{"compound": "C₂₄H₃₀O₁₈P₆Tb₂", "space_group": "P1̄, no. 2", "method": "r2SCAN+rVV10", "mean Bader charge (Tb) [e]": 2.34, "mean Bader charge (H) [e]": 0.18, "mean Bader charge (C) [e]": -0.20, "mean Bader charge (P) [e]": 3.66, "mean Bader charge (O) [e]": -1.52}
{"compound": "La₈Bi₃Te₄Se", "space_group": "R3̄m, no. 166", "method": "r2SCAN+rVV10", "field gradient Vzz (Bi) [×10²¹ V/m²]": -2.48, "field gradient's asymmetry (Bi)": 0.97, "quadrupole coupling size (Bi) [MHz]": 25.3, "highest NQR line (Bi) [MHz]": 3.88, "field gradient Vzz (Se) [×10²¹ V/m²]": 0.81, "field gradient's asymmetry (Se)": 0.00}